DFT results

formula & case & theory & remark & initial-state Ga 1s binding-energy shift (relative to its element's mean in the defect-free film) [eV] & initial-state Ga 1s binding-energy shift (relative to the same atom without the defect) [eV] \\
\hline
amorphous-phase InGaZnO$_4$ & Ga atom (neighbours O at 1.82, 1.84, 1.84 and 1.90 Å; nearest metal In at 3.01 Å; 2.5 Å from the defect) at interstitial H (charge +1; as a hydroxyl; nearest metals Ga at 2.5 Å, Zn at 2.5 Å, Zn at 2.7 Å, Ga at 2.8 Å and Ga at 3.0 Å) & r2SCAN & not checked against measurements; a learned potential made the glass; includes a lasting rearrangement of the glass; without the cell's charged background, about 0.2 eV higher per unit of positive charge; with the core hole its sign may differ & 0.21 & 0.68 \\